First-principles data

1. tetragonal ZrSrO3: TASK me* 0.69 m_0